We ran r2SCAN+D3(BJ) on BiSbS2Br2 (P-1) and found that its average distance from Bi to its 5 nearest neighbors is 2.821 Å.